At the r2SCAN level, B₂CNiRhY (space group I4̄m2, No. 119) shows a first-neighbor distance r(B–C) of 1.50 Å, a first-neighbor distance r(Ni–B) of 2.13 Å, a first-neighbor distance r(Rh–B) of 2.13 Å and a first-neighbor distance r(Y–C) of 2.55 Å.
At the r2SCAN level, AuBiCu₄ (space group F4̄3m, No. 216) shows an unscreened free-carrier plasma energy ħω_p of 5.75 eV, a lowest plasmon frequency of 14.80 eV, a quasi-static Q_LSPR (−ε_1/ε_2) at 633 nm of 0.62, an opaque-surface solar absorptance α_sol of 27 %, a visible light transmittance of a 10 nm film of 25 % and a ⟨ε_2^inter⟩ (800–2500 nm) of 64.